{"compound": "LiCa2PO", "space_group": "P4/mmm", "method": "CAM-B3LYP", "calculated band gap [eV]": 3.99}
{"compound": "BaThF₆", "space_group": "Fm3̄m, #225", "method": "HISS", "calculated band gap [eV]": 9.25}
{"compound": "Ca3Nb2O8", "space_group": "C2/m", "method": "PBEsol", "calculated band gap [eV]": 4.29}
{"compound": "ZnRuAs", "space_group": "P6̄2m, #189", "method": "optB88-vdW", "calculated band gap [eV]": 0.00}
{"compound": "InAl₂N₃", "space_group": "I4̄m2, #119", "system": "at 20 GPa", "method": "HSE06", "calculated band gap [eV]": 3.48}
{"compound": "RbKSb₂F₈", "space_group": "C2, #5", "method": "HISS+SOC", "calculated band gap [eV]": 6.26}
{"compound": "graphite (C)", "space_group": "P6₃/mmc, #194", "method": "LDA", "calculated band gap [eV]": 0.00, "lab value": "band gap = 0.0 eV (graphite, 0 K)"}
{"compound": "Ba₃Ca₃Bi₂SbH₃", "space_group": "R32, #155", "system": "at 4 GPa", "method": "LDA", "calculated band gap [eV]": 0.44}